evGW0@r²SCAN gives CdHg2S3 (Cmc21) a theoretical band gap of 0.75 eV. DFT (LDA) gives InGaPSb (Cc) a volume of 26.0 Å³/atom. mBEEF gives HfRhCuZn (I-4m2) a density of states within about 0.2 eV of the Fermi level of 0.350 states/eV per atom and a mean Fermi velocity of 3.087 10⁵ m/s. DFT-PBEsol gives Zn3Hg2S4Se (R3m) a lowest optical phonon at the zone centre (negative if imaginary) of 21.48 cm⁻¹ and a lattice thermal conductivity across the c axis at 300 K of 2.044 W/(m K). DFT-PBEsol gives AlGaIn2As4 (R3m) a formation energy of -0.26 eV/atom. optB88-vdW gives AgAu4Ti (C2/m) (remark: doubtful: the cells may differ in a second way, such as a distortion that only some of them made, so their differences needn't come from the stated change) a density of states within about 0.2 eV of the Fermi level of 0.583 states/eV per atom. DD-PBE0 predicts that TaY3S7 (Cmcm) has a theoretical band gap of 1.49 eV. DFT (r2SCAN) gives Fe5Ga (Cmmm) a lattice constant a of 3.981 Å, a lattice constant b of 11.90 Å, a lattice constant c of 3.066 Å, a density of 7.978 g/cm³, a mean distance to the nearest neighbour of 2.489 Å and a shortest distance from Ga to its first shell of neighbours of 2.512 Å.